Calculated properties

We ran SevenNet-l3i5 (machine-learned potential) on AlBGa2N3P in Pm and found that its ΔH_f is -0.56 eV per atom.
We ran r²SCAN+rVV10 on Hf2S2Se4Sn in C2 and found that its ΔH_f is -1.21 eV per atom.